Crystal; Symmetry; Case; Method; Remark; Substitution energy [eV]
argutite (germania); -; B replacing Ge, 1 in 8; DFT (PBEsol); doubtful: it includes the strain energy of another functional's geometry; 1.74
cobalt ditelluride; Pnnm; Zn replacing Co, 1 in 8; DFT (r2SCAN); -; 0.20
CdZnSe2; P63mc; Br replacing Se (next to 1 Cd and 3 Zn), under -1.5% of biaxial strain in the (0001) plane (on the ordered crystal's own axes), 1 in 16; DFT (PBEsol); -; 0.97
SnGeSi3; Cm; Bi replacing Sn (next to 4 Si), 1 in 6; DFT (PBEsol); -; 1.09
CoWP; Pnma; Mn replacing Co, 1 in 8; DFT (r2SCAN); doubtful: it includes the strain energy of another functional's geometry; 0.22
4H-silicon carbide; -; N replacing C (site 1 of 2), 1 in 16; DFT (PBEsol); doubtful; -0.30
W3MoSe3Te5; Pm; P substituting for Se (site 1 of 3), 1 in 6; PBE+D3(BJ); -; 0.79
GaAlNP; P3m1; Ge substituting for Ga, 1 in 9; PET-OMat-S (machine-learned potential); -; 1.14
Hf4CN3; Pm-3m; Ge replacing C, 1 in 4; DFT (r2SCAN); doubtful; 4.93
Cs2P3; Fmmm; K replacing Cs (10-fold site), 1 in 12; DFT (PBEsol); -; 0.25
Al2H3P3O9; P63/m; N replacing O (2-fold site), 1 in 18; DFT (r2SCAN); doubtful: it includes the strain energy of another functional's geometry; 5.22
theta-tantalum nitride; -; Zr replacing Ta, 1 in 18; PET-OMAD-S (machine-learned potential); -; -0.62